Computed values

DFT-r2SCAN run on Ga2O3 (C2/m), cleavage on the (-111) plane, β-gallia-type structure, axes b < c < a, β = 104°, cut between atomic planes 0.30 Å apart, with O outermost on both sides (remark: on a k-mesh that may miss the band edges) finished: computed bandgap at a rigid opening displacement of 1.4 Å = 1.35 eV, computed bandgap at a rigid opening displacement of 1.9 Å = 1.16 eV, computed bandgap at a rigid opening displacement of 2.6 Å = 1.11 eV, computed bandgap at a rigid opening displacement of 3.6 Å = 1.14 eV
optB88-vdW//rev-vdW-DF2 run on elementary step Mo(NH)Cl₂* → Mo(NH)Cl* + Cl* on β-Mo₂N(001) (Mo/N termination) (remark: this method puts whole depositions too far uphill) finished: surface reaction energy ΔE, each adsorbate in its own cell = -0.37 eV
DFT-r2SCAN run on amorphous 5:1:3 indium-gallium-zinc oxide, O atom (bonded to 3 In; 2.94 Å from the defect) at an O vacancy holding one H (charge -1; as H on metal; the missing O was bonded to 2 In, 1 Ga and 1 Zn; nearest metals In at 1.8 Å, In at 1.9 Å, In at 2.7 Å, In at 3.3 Å and Ga at 3.6 Å) (remark: not checked against measurements; a learned potential made the glass; it may ionize in a larger cell; metals trap two of the electrons, and in HSE06 such forms are almost never as stable as charge +1; without the cell's charged background, about 0.2 eV higher per unit of positive charge; with the core hole its sign may differ) finished: initial-state ΔBE(O 1s) vs. the O mean in the defect-free film = -0.36 eV, initial-state ΔBE(O 1s) vs. the same atom without the defect = 0.25 eV
LAK on r2SCAN geometries run on amorphous In-Ga-Zn oxide (In:Ga:Zn = 1:3:2), In atom (bonded to 5 O; 2.78 Å from the defect) at interstitial H (charge -1; as a hydroxyl; nearest metals Zn at 2.2 Å, Ga at 2.5 Å, Ga at 2.7 Å, In at 2.8 Å and Ga at 3.0 Å) (remark: such values missed their lab check, which had only other elements; a learned potential made the glass; it may ionize in a larger cell; metals trap two of the electrons, and in HSE06 such forms are almost never as stable as charge +1; includes a lasting rearrangement of the glass) finished: ¹¹⁵In NMR quadrupolar coupling parameter C_Q = 193 MHz
r2SCAN+rVV10 run on rutile phase of TiO₂, (001) thin film, 25% of the lattice misfit with SnO₂ taken up elastically, I212121 symmetry (remark: not checked against measurements; its symmetry isn't settled) finished: O contribution to the valence band maximum = 0.96, fraction of Ti character at the bottom of the conduction band = 0.96
PBEsol (partly with r2SCAN force constants) + T-matrix and Boltzmann transport run on diamond cubic Si (Fd-3m), Te on Si's site, charge +2, no free-carrier scattering, 1e20 defects/cm³, 300 K, relaxation-time approximation (remark: the same calculation in r2SCAN missed its lab check on dopants that give free carriers) finished: phonon frequency at 50% cumulative lattice thermal conductivity = 1.4 THz, phonon mean free path ℓ at which the normalised accumulated κ is 50% = 760 nm
HSE06 on r2SCAN geometries run on amorphous In-Zn oxide (In:Zn = 1:1), Zn atom (bonded to 4 O at 1.90 to 2.19 Å), defect-free, quenched sample 2 (remark: such values missed their lab check; a learned potential made the glass; the sign means little, as η is near 1) finished: QCC C_Q for Zn-67 = 31.2 MHz
ωB97M-V/SMD//B3LYP-D4 run on Si(OH)₃-OSiH₃ in water, starting structure, before any attack on the bond at the dash finished: Wiberg bond index of the Si–O bond to the leaving group = 0.72, intrinsic atomic orbital (IAO) charge on the Si center = 1.97 e, leaving O atom charge (IAO) = -1.03 e, highest occupied orbital eigenvalue εH = -11.136 eV, lowest virtual orbital energy εL (possibly a diffuse state) = 0.590 eV
harmonic transition-state theory on optB88-vdW//rev-vdW-DF2 run on reaction Ru(acac)3* → Ru(CH3C(O)CHC(CH2)O)(acac)2* + H* on Ru(0001) precovered with 5.0 O per nm², 1.59 nm² cell, acac: acetylacetonate (remark: the same calculation in rev-vdW-DF2 missed its lab check on clean surfaces' barriers; may be too fast, as any rise to the separated fragments isn't counted) finished: decadic logarithm of the forward rate coefficient in s⁻¹ at 200 °C = 11.4, decadic logarithm of the forward rate coefficient in s⁻¹ at 300 °C = 11.6, decadic logarithm of the forward rate coefficient in s⁻¹ at 400 °C = 11.8
rev-vdW-DF2 run on O at a subsurface interstitial site of the Ni/Si-terminated NiSi(111) surface, axes b < a < c, the most weakly bound atom of an adsorbed layer of 5.2 O atoms/nm² (4 per cell), with the others left on the surface, most stable site up to 2.15 Å deep (remark: the layer reconstructs the surface, and other reconstructions may be lower) finished: h_O above the clean-surface top atomic plane = -0.60 angstrom, distance between O and the closest Si atom = 1.77 angstrom, distance between O and the closest Ni atom = 1.95 angstrom, distance between O and its nearest O neighbour in the adsorbed layer = 2.32 angstrom, Bader charge on O = -1.48 e
r2SCAN-D4/SMD//B3LYP-D4 run on the aqueous cleavage of the Si-H bond of Si(OSiH3)3-H (a cluster model of silicon's native oxide) by two HF, 3 further explicit waters, etchant at 1 mol/L, its parts already together, associative path (remark: this method missed its lab check) finished: maximum Gibbs energy rise from the reactants or any minimum to a later transition state at 25 °C = 74.9 kJ mol⁻¹, base-10 logarithm of the per-bond Eyring rate in s⁻¹ at 25 °C and a pre-associated etchant concentration of 1 mol L⁻¹ = -0.3
PW6B95-D3(BJ)//ωB97X-D3(BJ) run on the gas-phase ligand exchange Co(CH2CHCH2)(CO)3 + SiH3N(CH3)2 → Co(N(CH3)2)(CO)3 + SiH3CH2CHCH2 (remark: not checked against measurements; part of the path wasn't followed, so the barrier may be higher) finished: singlet TS enthalpy at 298 K with respect to the isolated reactants = 172.5 kJ mol⁻¹
DFT-r2SCAN run on polar orthorhombic (Pca21) Hf0.5Zr0.5O2 with S on 6.25% of the anion sites, zero external stress, random alloy modelled by one Hf₁₆Zr₁₆O₆₀S₄ SQS (remark: not checked against measurements) finished: bulk modulus (Voigt–Reuss–Hill average) = 199 GPa, polycrystalline shear modulus in the Hill approximation = 91 GPa
DD-RSH-CAM run on ordered Ga₀.₁₂₅Al₀.₈₇₅N (Cm), Siᵢ center, atomically ordered alloy (remark: a lower state may be missing; this method missed its lab check) finished: q_max (stable charge states) = 4 e, minimum stable charge state = -2 e
DFT-r2SCAN run on asymmetrical tilt boundary (0 1 1̄)/(5̄ 8 3̄) in face-centered cubic rhodium, tilt axis [111], misorientation 38.2° finished: largest void radius, taken to atomic centers with no atomic radius subtracted = 2.15 angstrom
HSE06 ΔSCF run on amorphous HfO2 on amorphous InGaZnO4, O atom (bonded to 1 Ga at 1.92 Å, 1 Zn at 1.97 Å and 1 In at 2.07 Å; 6.4 Å into the amorphous InGaZnO4 from the interface) in a stack (remark: atoms' shifts narrowly missed their lab check; one small model of the interface) finished: O 1s core-electron binding energy shift (ΔCEBE), with the a-InGaZnO₄ interior average set to zero = -0.46 eV
ωB97M-V//ωB97X-D3(BJ) (ωB97X-V for some structures) run on addition reaction MoOF₄ + NH₃ → Mo(NH₂)(OH)F₄ in the gas phase finished: quantum tunnelling correction factor at 100 °C from the Eckart model for the highest transition state = 2.5, quantum tunnelling correction factor at 200 °C from the Eckart model for the highest transition state = 1.7, quantum tunnelling correction factor at 300 °C from the Eckart model for the highest transition state = 1.4, quantum tunnelling correction factor at 400 °C from the Eckart model for the highest transition state = 1.3
transition-state theory on r2SCAN+rVV10 run on bare W(110), reaction [C4H9N]H* + HfCl4 → [C4H9N]HfCl3* + HCl at a full inhibitor layer of butylamine (bound by BuNH2 → C4H10N* + ½ H2; 6.1 per nm²), 1.48 nm² cell, gas at 10 Pa (remark: not checked against measurements; from a constrained structure, not a true saddle; the final products' energy is unknown; with estimated vibrations) finished: log10 of the net turnover frequency in s⁻¹ at 150 °C, neglecting competing reactions = -48.3, log10 of the net turnover frequency in s⁻¹ at 250 °C, neglecting competing reactions = -39.2, log10 of the net turnover frequency in s⁻¹ at 350 °C, neglecting competing reactions = -33.1
ωB97M-V//ωB97X-D3(BJ) run on the gas-phase dissociation Ta(NtBu)Cl3⁻ → TaCl3 + NtBu⁻ (remark: not checked against measurements; a ground state's spin is unsure; spin-contaminated) finished: energy change on dissociation at 0 K = 7.03 eV
ωB97X-D3(BJ) run on the reactant complex of the gas-phase protolysis SnCl2 + CH3OH → Sn(CH3O)Cl + HCl, singlet finished: scissile Sn–Cl bond distance = 2.41 angstrom, Sn–Cl Mayer BO (bond cleaved in the reaction) = 0.86, scissile H–O bond distance = 0.97 angstrom, H–O Mayer BO (bond cleaved in the reaction) = 0.93, Sn-O bond distance (bond that forms during the reaction) = 2.35 angstrom, Sn–O Mayer BO (bond made in the reaction) = 0.29
PBEsol ΔSCF on r2SCAN geometries run on 4H-SiC (P6₃mc), O_C-Va_Si pair, 4H polytype, charge -2, on the Si site with 4 C at 1.88 to 1.89 Å and the C site with 4 Si at 1.88 to 1.90 Å, atom: C with 3 Si at 1.77 to 1.78 Å, 2.1 Å from the defect (remark: such values missed their lab check) finished: C 1s core-level shift relative to the same site in the perfect crystal = -2.52 eV, C 1s core-level shift with respect to the site-averaged pristine bulk value = -2.55 eV
B2GP-PLYP-D3(BJ)//ωB97X-D3(BJ) run on the gas-phase dissociative ionization e⁻ + Al(dmae) → Al + dmae⁺ (rearranged) + 2 e⁻, dmae: 2-dimethylaminoethoxo (remark: not checked against measurements) finished: 0 K thermochemical threshold energy = 10.10 eV
transition-state theory on r2SCAN+rVV10 run on disordered RuO2 layer on Ru(0001), with 3.8 OH per nm² (a model of ruthenium's native oxide), reaction SiMe2(NMe2)2 → SiMe2(NMe2)* + NMe2* (SiMe2(NMe2)2 = bis(dimethylamino)dimethylsilane), 1.57 nm² cell, gas at 10 Pa (remark: this method missed its lab check on sticking probabilities; includes a change of the surface's moments; includes a rearrangement of the surface; one patch of a glass that a learned potential made; with estimated vibrations) finished: log10 of the net turnover frequency in s⁻¹ at 150 °C, neglecting competing reactions = -1.2, log10 of the net turnover frequency in s⁻¹ at 250 °C, neglecting competing reactions = 0.1, log10 of the net turnover frequency in s⁻¹ at 350 °C, neglecting competing reactions = -0.2, log10 of the net turnover frequency in s⁻¹ at 450 °C, neglecting competing reactions = -0.5
DFT-r2SCAN run on gallium zinc oxide (amorphous, 1 Ga per 5 Zn), Zn atom (bonded to 4 O; 3.51 Å from the defect) at an O vacancy (charge +2; the missing O was bonded to 1 Ga and 3 Zn; nearest metals Zn at 2.3 Å, Zn at 2.4 Å, Ga at 2.7 Å, Zn at 2.7 Å and Zn at 3.2 Å) (remark: not checked against measurements; a learned potential made the glass; without the cell's charged background, about 0.2 eV higher per unit of positive charge; with the core hole its sign may differ) finished: initial-state ΔBE(Zn 1s) vs. the Zn mean in the defect-free film = -0.22 eV, initial-state ΔBE(Zn 1s) vs. the same atom without the defect = 0.26 eV